At the PBE level, AgCu2In (F-43m) shows a V/N of 16.1 A^3/atom.
At the PBEsol level, a 2D sheet of MoS4Se2W2 shows a calculated bandgap energy of 1.76 eV.
According to PBEsol, AuNi2Sn (Fm-3m, cubic) has a ρ of 12.59 g cm⁻³, an average nearest-neighbor distance ⟨d_NN⟩ of 2.647 Å, a lattice parameter a of 6.113 Å and an avg. NN distance at the Au site (8 neighbors) of 2.647 Å.
At the vdW-DF-cx level, ordered In0.75Ga0.25As (P-43m, cubic) (+1.6% uniaxial strain along [111]) shows a V/N of 27.9 A^3/atom.
According to LDA, fluorite-type cobalt disilicide (+4.5% shear strain between [001] and [110]) has a calculated bandgap energy of 0.00 eV.
At the GW (G0W0@PBE) level, hafnium(IV) silicate (P21/c, monoclinic) shows a calculated bandgap energy of 4.85 eV. When HfSiO4 (amorphous) is measured, the band gap is 6.0 eV.
At the PET-OMat-S (machine-learned potential) level, Al4Ir2MoRu2 (P3m1, trigonal) shows a stiffness matrix element C44 of 27.73 GPa, a Voigt-Reuss-Hill Poisson ratio ν_VRH of 0.416, an isotropic aggregate V_P of 4.791 km/s, an isotropic aggregate V_S of 1.816 km/s and a Debye temperature (elastic) of 238.0 K.
According to SevenNet-l3i5 (machine-learned potential), ordered Hf0.5Zr0.5N (C2, monoclinic) has a bulk modulus K of 253 GPa.